Within r2SCAN+rVV10, the (110) facet of AlCoVTi in #216 (film 8.4 angstroms in thickness) (remark: doubtful) is found to have a workfunction of 4.42 eV.

Within SOGGA11, a tungsten substitutional on arsenic (W_As) (6-fold site) in alpha-arsenic telluride in #12 (substitution level 1/12) (remark: doubtful: the moment doesn't fit the electron count, so bands are partly filled on this k-mesh) is found to have a M_tot per cell of 1.219 μ_B and a maximum spin magnetic moment on a single atom of 0.597 μ_B.

Within PET-OMat-S (machine-learned potential), SrMgAu in Pnma is found to have a bulk modulus B of 40 GPa.

Within r2SCAN meta-GGA, Bi3Pd8P in #8 is found to have a mean separation ⟨d⟩ between phosphorus and its 6 closest neighbors of 2.461 angstrom and a mean separation ⟨d⟩ between bismuth and its 6 closest neighbors of 2.797 angstrom.

Sc4RuZnGa2 in R-3m was studied in DFT (PBEsol), where its N(E) within ~0.4 eV of E_F equals 0.481 states/eV per atom.

Within DFT (PBEsol), the (110) facet of Pt4Rh in #87 (film 8.7 angstroms in thickness) is found to have a workfunction of 5.39 eV.

The (100) surface of Zr2RuGe2 in P4/mbm (16.1 Å film) was studied in HSE06 hybrid DFT, where its N(E) within ~0.2 eV of E_F equals 0.418 states/eV per atom.

The (100) facet of GaNi2Pt in #119 (film 3.7 angstroms in thickness) was studied in optB88-vdW (remark: doubtful: it includes the strain energy of another functional's geometry), where its surface energy equals 2.12 J m-2.

Within r2SCAN meta-GGA, a gold substitutional on titanium (Au_Ti) in NiAs-type titanium monosulfide (substitution level 1/18) is found to have a length of lattice vector a of 3.321 angstrom, a lattice constant c of 6.360 angstrom, a ⟨d_NN⟩ (dopant site, 6-fold coordination) of 2.603 angstrom and a volume change per atom of 2.422 %.

V6PdPtSi2Ge2 in #6 was studied in r2SCAN meta-GGA, where its calculated energy band gap equals 0.00 eV.

Within MS1, the (101) surface of Ti2TaSi2 in P4/mbm (9.0 Å film) is found to have a N(E) within ~0.2 eV of E_F of 0.641 states/eV per atom.

The (10-10) facet of PdIr5 in #164 (film 9.4 angstroms in thickness) was studied in BLYP, where its calculated energy band gap equals 0.00 eV.

Within r2SCAN+rVV10, the (100) surface of Ni5Ga2Sb in I4/mmm (5.6 Å film) is found to have a workfunction of 4.72 eV.

Within r2SCAN+rVV10, a neutral tellurium monovacancy (V_Te) (next to 3 Sb) in a sheet of ScSbSe2Te (30 atoms/cell) (remark: doubtful) is found to have an IP of 5.02 eV.

Within DFT (PBEsol), ZrSc2N2 in #166 is found to have a calculated energy band gap of 0.00 eV.

Ga5NbSe9 in #1 (dopants on mutually distant sites) was studied in r2SCAN meta-GGA, where its M_tot per cell equals 4 μ_B, its maximum spin magnetic moment on a single atom equals 1.231 μ_B and its binding energy E_b of the defect pair (negative for attraction) equals -0.030 eV.